DFT results

Calculations on a single W adatom on Al(111) with Cu in a quarter of its top layer with r2SCAN+rVV10 (remark: this method missed its lab check on metal adatoms; the adatom is metastable, as it's lower once it enters or rearranges the surface; the added element's arrangement is assumed) yield an adatom adsorption energy E_ads (gas-phase atom as zero, negative if bound) of -3.423 eV.
With RPBE, we obtain for a single Mo adatom on I-covered Cu(111) (θ_I = 0.25 ML) (remark: the same calculation in r2SCAN+rVV10 missed its lab check on metal adatoms; the adatom is metastable, as it's lower once it enters or rearranges the surface; the added element's arrangement is assumed) an adatom adsorption energy E_ads (gas-phase atom as zero, negative if bound) of -3.323 eV.
Calculations on a single ruthenium adatom on platinum (111) subjected to 3% in-plane biaxial compression with r2SCAN+rVV10 (remark: this method missed its lab check on metal adatoms; the program warned about an electronic state) yield an adatom adsorption energy E_ads (gas-phase atom as zero, negative if bound) of -4.562 eV.